Calculated properties

Within hybrid DFT (HSE06), C_N (site 6 of 6) in Sc3GaAl2N6 [P3m1, #156] (on 1 of 18 sublattice sites) (remark: doubtful) is found to have a calculated widest gap near the Fermi level of 2.154 eV. Bi_Sn in SnGaF5 [C2/c, #15] (on 1 of 4 sublattice sites) was studied in hybrid DFT (HSE06), where its calculated widest gap near the Fermi level equals 2.134 eV, its calculated gap between filled and empty levels equals 1.439 eV, its net spin moment of the cell equals 1 μB and its largest spin moment on one atom equals 0.178 μB. Within hybrid DFT (HSE06), Si_As (site 2 of 4) in Al5As4Sb [Cm, #8] (on 1 of 20 sublattice sites) is found to have a calculated widest gap near the Fermi level of 1.518 eV and a calculated gap between filled and empty levels of 0.000 eV. Within r2SCAN+D4, Te_Zn^× (next to 2 S and 2 Se) in Zn4SSe2Te [Amm2, #38] (supercell size: 32 atoms) (remark: doubtful) is found to have a calculated widest gap near the Fermi level of 0.577 eV. Cd3Hg4ZnTe8 [Pm, #6] was studied in hybrid DFT (HSE06), where its calculated widest gap near the Fermi level equals 0.596 eV and its calculated gap between filled and empty levels equals 0.596 eV. Within evGW@r2SCAN, CsFeMo2O8 [P-3, #147] (remark: not the ground state) is found to have a calculated widest gap near the Fermi level of 6.000 eV and a calculated gap between filled and empty levels of 6.000 eV. Cu_Zn (next to 4 Se) in Zn3SSe2 [P31m, #157] (on 1 of 18 sublattice sites) was studied in DFT (r2SCAN), where its calculated widest gap near the Fermi level equals 1.833 eV and its calculated gap between filled and empty levels equals 0.000 eV. As measured, undoped Fe2TiO5 (Cmcm) has a band gap of 2.1 eV. Within hybrid DFT (HSE06), Ta substituting for Ti in Fe2TiO5 [C2/c] (1 in 4) is found to have a calculated widest gap near the Fermi level of 2.669 eV, a calculated gap between filled and empty levels of 0.350 eV, a net spin moment of the cell of 1 μB and a largest spin moment on one atom of 4.053 μB.